{"formula": "the reaction Mo(NH2)Br3* + H* → Mo(NH2)Br2* + HBr* on Mo/N-terminated β-Mo2N(001)", "xc": "rev-vdW-DF2", "remark": "this method missed its lab check; the path's real top is probably higher; only an estimate, as no saddle converged", "activation barrier from the separately adsorbed reactants [eV]": 2.52}
{"formula": "reaction IrCl(CO)3* + Si* → Ir(CO)3* + SiCl* on Ir(111) precovered with 7.8 Si per nm²", "case": "cell cross-section 1.03 nm^2", "xc": "optB88-vdW//rev-vdW-DF2", "remark": "the same calculation in rev-vdW-DF2 missed its lab check on clean surfaces' barriers; a bond is so stretched that an adsorbate may be little more than its pieces; it may split as it lands; the barrier may be far too high, as the path may not begin at the reactant's lowest pose; only an estimate, as no saddle converged", "activation barrier from the separately adsorbed reactants [eV]": 0.89}
{"formula": "the reaction AlH3Cl* + RuCl3* → RuHCl3* + AlH2Cl* on Al/Ru-terminated RuAl(110)", "xc": "RPBE//rev-vdW-DF2", "remark": "the path may rise further; only an estimate, as no saddle converged", "activation barrier from the separately adsorbed reactants [eV]": 0.25}
{"formula": "Nb(CH3)3Cl2* + H* → Nb(CH3)3Cl* + HCl* at the Si-terminated (10-12) facet of NbSi2 with 9.8 H per nm² already preadsorbed", "case": "cell cross-section 1.53 nm^2", "xc": "rev-vdW-DF2", "remark": "this method missed its lab check on clean surfaces' barriers; the layer rearranges into a higher form than its reference, and a lower one may exist; the barrier may be too low, as DFT didn't follow the whole path; DFT didn't follow the whole path", "activation barrier from the separately adsorbed reactants [eV]": 1.68}
{"formula": "reaction MoCp2Cl2* + H* → MoCpCl2* + CpH* on Mo(110)", "xc": "r²SCAN+rVV10//rev-vdW-DF2", "remark": "the same calculation in rev-vdW-DF2 missed its lab check; the barrier may be far too high, as the path may not begin at the reactant's lowest pose; only an estimate, as no saddle converged; further bonds break past the saddle", "activation barrier from the separately adsorbed reactants [eV]": 0.97}
{"formula": "surface reaction Zn(C2H5)(ads) + WOF4(ads) → Zn(C2H5)F(ads) + WOF3(ads) on W(110)", "xc": "optB88-vdW//rev-vdW-DF2", "remark": "the same calculation in rev-vdW-DF2 missed its lab check; a lower path, on which other bonds change too, may exist; only an estimate, as no saddle converged", "activation barrier from the separately adsorbed reactants [eV]": 1.14}
{"formula": "cyclo[CCH(O)CH2CH2CCHCHCH2](ads) + O(ads) → cyclo[CCH(O)CH2CH2CCHCHCH](ads) + OH(ads) on Rh(100)", "xc": "rev-vdW-DF2", "remark": "this method missed its lab check", "activation barrier from the separately adsorbed reactants [eV]": 1.09}
{"formula": "reaction Mo(N(CH3)2)4* + H* → Mo(N(CH3)2)3* + HN(CH3)2* on Si-terminated Mo5Si3(110)", "xc": "optB88-vdW//rev-vdW-DF2", "remark": "the same calculation in rev-vdW-DF2 missed its lab check; a lower path, on which other bonds change too, may exist; a much lower path may exist", "activation barrier from the separately adsorbed reactants [eV]": 2.21}
{"formula": "reaction Al(CH3CH(CH2)CH3)2* + Ni(tmeda)Cl2* → Al(CH3CH(CH2)CH3)2Cl* + Ni(tmeda)Cl* on Al-terminated NiAl(100)", "case": "tmeda: tetramethylethylenediamine", "xc": "RPBE//rev-vdW-DF2", "remark": "the saddle has no imaginary mode on a rigid slab; the barrier may be far too high, as the path may not begin at the reactant's lowest pose", "activation barrier from the separately adsorbed reactants [eV]": 0.71}
{"formula": "reaction SiCH3* + H* → CH4* + Si* on Si/Ti-terminated C54-TiSi2(131) (axes a < b < c)", "xc": "rev-vdW-DF2", "remark": "this method missed its lab check", "activation barrier from the separately adsorbed reactants [eV]": 2.16}
{"formula": "the reaction MoH2Cp2* + H* → MoH2(Cp)* + CpH* on Mo/Si-terminated tetragonal MoSi2(110)", "xc": "RPBE//rev-vdW-DF2", "remark": "only an estimate, as no saddle converged", "activation barrier from the separately adsorbed reactants [eV]": 0.77}
{"formula": "SiH4_ads + F_ads → SiH3_ads + HF_ads on the Si-terminated tetragonal WSi2(112) surface pre-covered by 16.9 fluorine atoms per square nanometre", "case": "cell cross-section 1.24 nm^2", "xc": "rev-vdW-DF2", "remark": "this method missed its lab check on clean surfaces' barriers; the surface itself rearranges; the layer rearranges into a lower form than its reference; the layer has a lower arrangement that the search missed; the layer rearranges into a higher form than its reference, and a lower one may exist; may include a further rebuilding of the surface", "activation barrier from the separately adsorbed reactants [eV]": 2.41}
{"formula": "the reaction AlH3Cl* + ZrCl3* → ZrHCl3* + AlH2Cl* on Al-terminated D023-ZrAl3(110)", "xc": "r²SCAN+rVV10//rev-vdW-DF2", "remark": "the same calculation in rev-vdW-DF2 missed its lab check", "activation barrier from the separately adsorbed reactants [eV]": 0.06}
{"formula": "reaction TiCp2(NH)* + H* → TiCp(NH)* + CpH* on N/Ti-terminated TiN(100)", "xc": "r²SCAN+rVV10//rev-vdW-DF2", "remark": "the same calculation in rev-vdW-DF2 missed its lab check; only an estimate, as no saddle converged", "activation barrier from the separately adsorbed reactants [eV]": 0.84}
{"formula": "reaction Pt(CH3)3(Cp)* + H* → Pt(CH3)2(Cp)* + CH4* on Si-terminated PtSi(011) (axes b < a < c) precovered with 2.5 H per nm²", "case": "cell cross-section 1.58 nm^2", "xc": "RPBE//rev-vdW-DF2", "activation barrier from the separately adsorbed reactants [eV]": 1.07, "energy of the transition state less that on the clean surface, both relative to the gas [eV]": 0.05}
{"formula": "reaction SiCH3* + H* → CH4* + Si* on Si/Ti-terminated Ti5Si3(0001)", "xc": "RPBE//rev-vdW-DF2", "remark": "the program warned about an electronic state; a stray imaginary mode, so a lower structure may lie near; a lower path, on which other bonds change too, may exist; a much lower path may exist", "activation barrier from the separately adsorbed reactants [eV]": 3.72}